DFT results

Mn3Fe2 in P4132 (double counting: fixed, bands: r2scan, kelvin: 600) was studied in r2SCAN+DMFT at 600 K with a fixed double counting, paramagnetic, with an assumed rate for phonons, where its ρ$_{DMFT}$(600 K) equals 130 μΩ-cm and its thermoelectric power calculated within DMFT at 600 K equals -8 μV K⁻¹.
Within r2SCAN+DMFT at 600 K with a fixed double counting, paramagnetic, with an assumed rate for phonons, CuAl2-type Zr$_{2}$Fe (double counting: fixed, bands: r2scan, kelvin: 600) (remark: with mostly assumed scattering) is found to have a ρ$_{DMFT}$(600 K) of 52 μΩ-cm and a thermoelectric power calculated within DMFT at 600 K of 6 μV K⁻¹.
Within r2SCAN+DMFT at 600 K with a fixed double counting, paramagnetic, with an assumed rate for phonons, rhombohedral HoSc$_{2}$Mn$_{9}$ in R$\bar{3}$m (double counting: fixed, bands: r2scan, kelvin: 600) is found to have a ρ$_{DMFT}$(600 K) of 144 μΩ-cm and a thermoelectric power calculated within DMFT at 600 K of 0.0 μV K⁻¹.
rhombohedral Ti$_{6}$Fe$_{15}$Si$_{7}$ in R$\bar{3}$ (double counting: fixed, bands: r2scan, kelvin: 600) was studied in r2SCAN+DMFT at 600 K with a fixed double counting, paramagnetic, with an assumed rate for phonons (remark: with mostly assumed scattering), where its ρ$_{DMFT}$(600 K) equals 3689 μΩ-cm and its thermoelectric power calculated within DMFT at 600 K equals -77 μV K⁻¹.
Within r2SCAN+DMFT at 600 K with a fixed double counting, paramagnetic, with an assumed rate for phonons, tetragonal V$_{7}$Fe$_{17}$Ga$_{4}$Al$_{4}$ in I4mm is found to have a ρ$_{DMFT}$(600 K) of 798 μΩ-cm.
GdNiO3 in Pnma was studied in r2SCAN+DMFT at 600 K, paramagnetic, with an assumed rate for phonons, where its ρ$_{DMFT}$(600 K) equals 203 μΩ-cm.
Within r2SCAN+DMFT at 600 K with a fixed double counting, paramagnetic, with an assumed rate for phonons, tetragonal Co$_{2}$B in I4/mcm (double counting: fixed, bands: r2scan, kelvin: 600) (remark: with mostly assumed scattering) is found to have a ρ$_{DMFT}$(600 K) of 54 μΩ-cm.
TiIr3O8 in Immm (double counting: following, bands: r2scan, kelvin: 600) was studied in r2SCAN+DMFT at 600 K, paramagnetic, with an assumed rate for phonons (remark: with mostly assumed scattering), where its ρ$_{DMFT}$(600 K) equals 173 μΩ-cm and its thermoelectric power calculated within DMFT at 600 K equals 26 μV K⁻¹.
Within r2SCAN+DMFT at 600 K with a fixed double counting, paramagnetic, with an assumed rate for phonons, Ta2Co13Ni8B6 in Fm-3m (double counting: fixed, bands: r2scan, kelvin: 600) is found to have a ρ$_{DMFT}$(600 K) of 95 μΩ-cm.
tetragonal Sc$_{2}$Co in I4/mcm (double counting: fixed, bands: r2scan, kelvin: 600) was studied in r2SCAN+DMFT at 600 K with a fixed double counting, paramagnetic, with an assumed rate for phonons (remark: with mostly assumed scattering), where its ρ$_{DMFT}$(600 K) equals 58 μΩ-cm and its thermoelectric power calculated within DMFT at 600 K equals 21 μV K⁻¹.
tetragonal FeZnGa$_{2}$ in P4$_{2}$/mnm (double counting: fixed, bands: r2scan, kelvin: 600) was studied in r2SCAN+DMFT at 600 K with a fixed double counting, paramagnetic, with an assumed rate for phonons, where its ρ$_{DMFT}$(600 K) equals 220 μΩ-cm.
Within r2SCAN+DMFT at 600 K with a fixed double counting, paramagnetic, with an assumed rate for phonons, LiMnCu6 in Fm-3m (double counting: fixed, bands: r2scan, kelvin: 600) is found to have a ρ$_{DMFT}$(600 K) of 62 μΩ-cm and a thermoelectric power calculated within DMFT at 600 K of 45 μV K⁻¹.
trigonal FeCoAl in P3m1 was studied in r2SCAN+DMFT at 600 K with a fixed double counting, paramagnetic, with an assumed rate for phonons, where its ρ$_{DMFT}$(600 K) equals 243 μΩ-cm and its thermoelectric power calculated within DMFT at 600 K equals -16 μV K⁻¹.
monoclinic Mn$_{4}$Al$_{3}$Si$_{5}$ in P2 (double counting: fixed, bands: r2scan, kelvin: 600) was studied in r2SCAN+DMFT at 600 K with a fixed double counting, paramagnetic, with an assumed rate for phonons (remark: with mostly assumed scattering), where its ρ$_{DMFT}$(600 K) equals 372 μΩ-cm and its thermoelectric power calculated within DMFT at 600 K equals -92 μV K⁻¹.
KIr2O4 in P21/m (double counting: following, bands: r2scan, kelvin: 600) was studied in r2SCAN+DMFT at 600 K, paramagnetic, with an assumed rate for phonons, where its ρ$_{DMFT}$(600 K) equals 759 μΩ-cm.
Within r2SCAN+DMFT at 600 K with a fixed double counting, paramagnetic, with an assumed rate for phonons, orthorhombic FeCo$_{2}$B in Pnma is found to have a ρ$_{DMFT}$(600 K) of 91 μΩ-cm.
orthorhombic Mn$_{3}$Al$_{2}$Si$_{4}$ in Cmcm (double counting: fixed, bands: r2scan, kelvin: 600) was studied in r2SCAN+DMFT at 600 K with a fixed double counting, paramagnetic, with an assumed rate for phonons (remark: with mostly assumed scattering), where its ρ$_{DMFT}$(600 K) equals 222 μΩ-cm.
hexagonal CrRh$_{3}$ in P6$_{3}$/mmc (double counting: fixed, bands: r2scan, kelvin: 600) was studied in r2SCAN+DMFT at 600 K with a fixed double counting, paramagnetic, with an assumed rate for phonons (remark: with mostly assumed scattering), where its ρ$_{DMFT}$(600 K) equals 30 μΩ-cm.
LuMnGa in Pnma (double counting: fixed, bands: r2scan, kelvin: 600) was studied in r2SCAN+DMFT at 600 K with a fixed double counting, paramagnetic, with an assumed rate for phonons, where its ρ$_{DMFT}$(600 K) equals 231 μΩ-cm and its thermopower S (DMFT, PM phase, 600 K) equals -4 μV K⁻¹.
TaMnCo2 in Fm-3m (double counting: fixed, bands: r2scan, kelvin: 600) was studied in r2SCAN+DMFT at 600 K with a fixed double counting, paramagnetic, with an assumed rate for phonons, where its ρ$_{DMFT}$(600 K) equals 86 μΩ-cm and its thermoelectric power calculated within DMFT at 600 K equals -22 μV K⁻¹.
Within r2SCAN+DMFT at 600 K, paramagnetic, with an assumed rate for phonons, IrV2O6 in P42/mnm (double counting: following, bands: r2scan, kelvin: 600) is found to have a ρ$_{DMFT}$(600 K) of 528 μΩ-cm.
Within r2SCAN+DMFT at 600 K with a fixed double counting, paramagnetic, with an assumed rate for phonons, tetragonal MnNi$_{8}$ in I4/mmm (double counting: fixed, bands: r2scan, kelvin: 600) is found to have a ρ$_{DMFT}$(600 K) of 35 μΩ-cm.
Within r2SCAN+DMFT at 600 K with a fixed double counting, paramagnetic, with an assumed rate for phonons, trigonal MnCo$_{2}$Al$_{3}$ in P$\bar{3}$m1 (double counting: fixed, bands: r2scan, kelvin: 600) is found to have a ρ$_{DMFT}$(600 K) of 125 μΩ-cm.
Within r2SCAN+DMFT at 600 K with a fixed double counting, paramagnetic, with an assumed rate for phonons, tetragonal Tb$_{5}$Fe$_{12}$Sb$_{7}$ in P4/mmm (double counting: fixed, bands: r2scan, kelvin: 600) is found to have a ρ$_{DMFT}$(600 K) of 242 μΩ-cm and a thermopower S (DMFT, PM phase, 600 K) of -9 μV K⁻¹.
cubic Ta$_{4}$Co$_{25}$ in I$\bar{4}$3m was studied in r2SCAN+DMFT at 600 K with a fixed double counting, paramagnetic, with an assumed rate for phonons, where its ρ$_{DMFT}$(600 K) equals 85 μΩ-cm.
monoclinic Fe$_{2}$BeAs$_{2}$ in P2$_{1}$/m (double counting: fixed, bands: r2scan, kelvin: 600) was studied in r2SCAN+DMFT at 600 K with a fixed double counting, paramagnetic, with an assumed rate for phonons, where its ρ$_{DMFT}$(600 K) equals 341 μΩ-cm and its thermoelectric power calculated within DMFT at 600 K equals -9 μV K⁻¹.
Within r2SCAN+DMFT at 600 K with a fixed double counting, paramagnetic, with an assumed rate for phonons, tetragonal V$_{2}$Co$_{3}$Sn$_{2}$ in I4/mmm (remark: with mostly assumed scattering) is found to have a ρ$_{DMFT}$(600 K) of 87 μΩ-cm.
Within r2SCAN+DMFT at 600 K with a fixed double counting, paramagnetic, with an assumed rate for phonons, orthorhombic FeCo$_{2}$B$_{3}$ in Cmcm (double counting: fixed, bands: r2scan, kelvin: 600) (remark: with mostly assumed scattering) is found to have a ρ$_{DMFT}$(600 K) of 84 μΩ-cm.
TiVFe4Si2 in P4/mmm (double counting: fixed, bands: r2scan, kelvin: 600) was studied in r2SCAN+DMFT at 600 K with a fixed double counting, paramagnetic, with an assumed rate for phonons (remark: with mostly assumed scattering), where its ρ$_{DMFT}$(600 K) equals 190 μΩ-cm.
Ta6WMnFe8Sb8 in F-43m (double counting: fixed, bands: r2scan, kelvin: 600) was studied in r2SCAN+DMFT at 600 K with a fixed double counting, paramagnetic, with an assumed rate for phonons, where its ρ$_{DMFT}$(600 K) equals 2217 μΩ-cm and its thermopower S (DMFT, PM phase, 600 K) equals -37 μV K⁻¹.
VO in R-3 (double counting: following, bands: r2scan, kelvin: 600) was studied in r2SCAN+DMFT at 600 K, paramagnetic, with an assumed rate for phonons, where its ρ$_{DMFT}$(600 K) equals 293 μΩ-cm.
tetragonal Ca$_{2}$NiN$_{2}$ in I4/mmm (double counting: following, bands: r2scan, kelvin: 600) was studied in r2SCAN+DMFT at 600 K, paramagnetic, with an assumed rate for phonons, where its ρ$_{DMFT}$(600 K) equals 248 μΩ-cm.